DFT results

Hf$_{2}$NiAu$_{3}$Al$_{2}$ (P3m1) by DFT (r2SCAN) => d$_{NN}$(Ni–Al) 2.53 Å, d$_{NN}$(Au–Al) 2.63 Å, d$_{NN}$(Hf–Ni) 2.68 Å, d$_{NN}$(Hf–Au) 2.71 Å
Co$_{2}$TiIn (Fm-3m) by DFT (r2SCAN) => d$_{NN}$(Co–In) 2.63 Å, d$_{NN}$(Co–Ti) 2.63 Å
NbMnFeGe (F-43m) by DFT (r2SCAN) => d$_{NN}$(Fe–Ge) 2.61 Å, d$_{NN}$(Nb–Mn) 2.61 Å
CsNaHfSe$_{3}$ (Cmcm) by r2SCAN+rVV10 => d$_{NN}$(Hf–Se) 2.44 Å, d$_{NN}$(Na–Se) 2.78 Å, d$_{NN}$(Cs–Se) 3.67 Å
Na$_{3}$Cr(CO$_{3}$)(PO$_{4}$) (P2$_{1}$/m) by r2SCAN+U => d$_{NN}$(C–O) 1.28 Å, d$_{NN}$(P–O) 1.52 Å, d$_{NN}$(Cr–O) 2.04 Å, d$_{NN}$(Na–O) 2.26 Å
Ac2CdN2Br2 (C2/m) by r2SCAN+rVV10 => d$_{NN}$(Cd–N) 2.04 Å, d$_{NN}$(Ac–N) 2.45 Å, d$_{NN}$(Cd–Br) 3.39 Å
CrTi$_{2}$Se$_{6}$ (C2/m) by r2SCAN+rVV10 => d$_{NN}$(Ti–Se) 2.49 Å, d$_{NN}$(Cr–Se) 2.51 Å
C$_{23}$H$_{45}$N$_{3}$O$_{3}$ (P1) by r2SCAN+rVV10 => d$_{NN}$(H–N) 1.02 Å, d$_{NN}$(C–H) 1.09 Å, d$_{NN}$(C–O) 1.24 Å